Task: estimate the r²SCAN+rVV10 result for a Pbcn HfO2 (111) slab in vacuum (5 cation layers) (indexed with a = 4.9 Å, b = 5.7 Å, c = 5.2 Å, clean slab biaxially strained by -1.5%) (remark: this method missed its lab check; it may have no barrier to the lower form; only metastable).
Answer: bulk-referenced out-of-plane strain between cation planes 1 and 2 (labeled from the higher-vacuum-level side) 4.4 %, bulk-referenced out-of-plane strain between cation planes 2 and 3 (labeled from the higher-vacuum-level side) -1.2 %, bulk-referenced out-of-plane strain between cation planes 3 and 4 (labeled from the higher-vacuum-level side) -3.8 % and bulk-referenced out-of-plane strain between cation planes 4 and 5 (labeled from the higher-vacuum-level side) -6.9 %

Q: What does r²SCAN+rVV10 give for an isolated slab with 8 metal-atom layers built from bulk ferroelectric Pca21 ZrO2 in the (101) orientation (c-axis polarization, 5 H2O added to each side of the slab, in-plane cell area 37 Å²) (remark: not checked against measurements; it may have no barrier to the lower form; only metastable)?
A: The interlayer relaxation between cation layers 1 and 2 relative to the bulk (numbered from the positive polar surface) is -7.8 %, the interlayer relaxation between cation layers 3 and 4 relative to the bulk (numbered from the positive polar surface) is 0.8 %, the interlayer relaxation between cation layers 4 and 5 relative to the bulk (numbered from the positive polar surface) is 0.7 %, the interlayer relaxation between cation layers 5 and 6 relative to the bulk (numbered from the positive polar surface) is 1.0 % and the interlayer relaxation between cation layers 6 and 7 relative to the bulk (numbered from the positive polar surface) is 0.8 %.